DFT results

CaMgSbI (R-3m, rhombohedral); DFT (LDA); theoretical E_gap: 1.42 eV
Al₆As₅Sb (P3m1, trigonal); PET-MAD-S 1.6 (machine-learned potential); softest optical mode frequency at q = 0 (negative if unstable): 40.55 cm-1; κ_l,avg (300 K): 39.89 W m-1 K-1; κ_lat ⊥ c at room temperature: 48.56 W m-1 K-1; κ_L along the c axis at room temperature: 22.56 W m-1 K-1; average lattice thermal conductivity of the isotopically pure crystal at room temperature: 40.15 W m-1 K-1
Al8P4As3Sb (P3m1); AM05; hole effective mass (harmonic mean over directions): 0.282 m_0
YTl₂BiSe₄ (P2/m, monoclinic); evGW0@r²SCAN; theoretical E_gap: 0.97 eV
ordered BeMg₀.₅Hg₀.₅Se₂ (I-4, tetragonal); PET-OMat-S (machine-learned potential); softest optical mode frequency at q = 0 (negative if unstable): 59.50 cm-1
SrZnInAl₂ (Imm2, orthorhombic), fixed SrZnInGa₂ cell; DFT-HSE06; average DOS within approximately ±0.2 eV of the Fermi level: 0.209 states/eV per atom
TiMoPtNi (Pmmm, orthorhombic); DFT-r2SCAN; mean atomic volume: 14.0 Å3/atom
ordered In₀.₆Ga₀.₂Al₀.₂Sb (R3m, rhombohedral); PET-OMAD-S (machine-learned potential) (remark: without LO-TO splitting); highest optical phonon frequency at Γ: 310 cm-1
MgPb4Se5 (Immm); TASK; theoretical E_gap: 1.39 eV
Ga2AlTe3 (C2/m); r²SCAN+D3(BJ); minimum first-shell coordination distance d_min of Al: 2.463 Å; maximum first-shell bond length around aluminum: 2.651 Å
Au₂ZnSiS₄ (Pmn2₁, orthorhombic); PBEsol+D3; mean atomic volume: 19.5 Å3/atom
chalcopyrite ZnSiSb₂, +0.5% biaxial strain parallel to (100); DFT-HSE06; theoretical E_gap: 1.17 eV